Calculated properties

- orthorhombic TlAtCl4 [No. 70]: r²SCAN+rVV10 formation energy -0.76 eV per atom